| compound | symmetry | case | functional | remark | result |
|---|---|---|---|---|---|
| the reaction Ti(C6H6)2* → Ti(cyclo[CCHCHCHCHCH])(C6H6)* + H* on Si-terminated C54-TiSi2(111) precovered with 1.7 C6H6 per nm² | - | 1.82 nm² cell | harmonic transition-state theory on RPBE//rev-vdW-DF2 | the barrier may be too low, as DFT didn't follow the whole path; any barrier to entering the layer is left out; may be too fast, as any rise to the separated fragments isn't counted | base-10 logarithm of the reaction probability per incident gas molecule at 300 °C, if not blocked by the layer -16.5 |
| AlEt3 adsorbed on fluorinated anatase TiO2(101), with 5.2 terminal F and 5.2 bridging F per nm² | - | non-dissociative adsorption, θ = 0.86 nm⁻² | r2SCAN+rVV10 | not checked against measurements; the gap nearly closes, so it's sensitive to the cell and method; counts from the monomer, though the vapour can be largely dimers; at best metastable, as a reacted form is lower in r2SCAN+rVV10 | E_ads (negative for stable adsorption) -1.54 eV |
| amorphous 4:1:1 indium-gallium-zinc oxide | - | Ga atom (bonded to 5 O; 3.85 Å from the defect) at interstitial H (charge +1; as a hydroxyl; nearest metals In at 2.5 Å, In at 2.6 Å, In at 2.6 Å, In at 2.7 Å and Ga at 2.8 Å) | r2SCAN | not checked against measurements; a learned potential made the glass; without the cell's charged background, about 0.2 eV higher per unit of positive charge; with the core hole its sign may differ | ΔE_B(Ga 1s, initial state) with respect to the pristine-film Ga average 0.19 eV; initial-state Ga 1s core-level binding energy shift relative to the same atom in the defect-free structure 0.04 eV |
| wurtzite GaN | P63mc, #186 | gallium-site manganese (MnGa), charge +1, spin 3/2, about Cs symmetry, nucleus: Ga with 4 N at 1.93 to 2.01 Å, 3.21 Å from the atom with the most spin | PBEsol on HSE06 geometries | - | ⁶⁹Ga nuclear quadrupole coupling eQV_zz/h 18.5 MHz; Voronoi spin population of the atom 0.009 electrons |
| Zn4SeS3 | P-43m, #215 | sulfur-site antimony (SbS), ordered phase of the alloy | DD-RSH-CAM | this method missed its lab check on levels | free-to-bound emission linewidth at 300 K (electron capture in charge state 0) 0.38 eV |
| In2O3 in the amorphous phase | - | O atom (bonded to 3 In; 2.32 Å from the defect) at an O vacancy holding two H (charge +2; as one H on metal and a hydroxyl; the missing O was bonded to 4 In; nearest metals In at 2.1 Å, In at 2.1 Å, In at 2.4 Å, In at 2.6 Å and In at 3.5 Å) | r2SCAN | such values missed their lab check; a learned potential made the glass | ¹⁷O quadrupolar coupling constant C_Q 5.44 MHz; EFG asymmetry parameter η 0.20 |
| amorphous indium zinc oxide with an atomic In:Zn ratio of 1:3 | - | O atom (bonded to 1 In and 2 Zn at 1.93 to 2.09 Å), non-defective cell, melt-quench realization 7 | LAK on r2SCAN geometries | such values missed their lab check; a learned potential made the glass | ¹⁷O quadrupolar coupling constant C_Q -3.31 MHz |
| aqueous cleavage of the Si-O bond of Si(OSiH3)2(O⁻)-OSiH3 (a cluster model of SiO2 in an alkali) by HF2⁻ | - | plus 3 explicit H2O, etchant conc. 1 M, proceeding associatively | LC-ωPBE-D3(BJ)/SMD//B3LYP-D4 | this method missed its lab check; continuum solvation is poor at so high a charge | Gibbs free energy barrier at 25 °C (largest rise from the reactants or any preceding minimum) 52.9 kJ mol⁻¹; base-10 logarithm of the per-bond Eyring rate in s⁻¹ at 25 °C and an etchant concentration of 1 mol L⁻¹ 3.5 |
| single Pt adatom at an A step (with a square microfacet) of Au(111) | - | - | transition-state theory on PBEsol with r2SCAN+rVV10's prefactor | the same calculation in r2SCAN+rVV10 missed its lab check on barriers | rate constant k(25 °C) per path for descent of the step by hopping 3.0 s⁻¹; rate constant k(100 °C) per path for descent of the step by hopping 720 s⁻¹; rate constant k(250 °C) per path for descent of the step by hopping 360000 s⁻¹; rate constant k(400 °C) per path for descent of the step by hopping 1.2e+07 s⁻¹ |
| near-interface O_C in SiO2/4H-SiC (polar faces) | - | 4H-SiC(000-1)/a-SiO2, C face, interface 2, 0.1 Å into a-SiO2, site coordinated by 4 Si | HSE06 | one site in one model; this method missed its lab check | spacing of the (q/q−1) and (q+1/q) charge transition levels, U_eff = ε(q/q−1) − ε(q+1/q), at q = +1 0.12 eV |
| amorphous indium gallium oxide with an atomic In:Ga ratio of 1:5 | - | Ga atom (bonded to 4 O; to 5 O without the defect; 2.05 Å from the defect) at an O vacancy (charge +2; the missing O was bonded to 1 In and 2 Ga; nearest metals Ga at 2.1 Å, Ga at 2.4 Å, In at 2.5 Å, Ga at 3.6 Å and Ga at 3.6 Å) | r2SCAN | such values missed their lab check; a learned potential made the glass; includes a lasting rearrangement of the glass | gallium-71 quadrupolar coupling C_Q -8.8 MHz; EFG asymmetry parameter η 0.55 |
| Si(100)-2×1 surface with one OH and one H per dimer and all OH groups aligned on one side of the row | - | reaction O-H* + O-Ta(NMe2)4* → (O)2Ta(NMe2)3* + HNMe2 (later ligand exchange; following O-H* + Ta(NMe2)5 → O-Ta(NMe2)4* + HNMe2; the grafted Ta is bonded to one O of the surface), calculated in a cell of 1.18 square nanometers | HSE06-D3(BJ)//r2SCAN+rVV10 with a ωB97M-V cluster correction | r2SCAN+rVV10 missed its lab check on barriers; may be largely strain | activation energy E_a 0.37 eV; E_a,rev (from adsorbed products) 0.96 eV; largest energy rise from any state to any later state along the reaction coordinate, including product desorption 0.47 eV |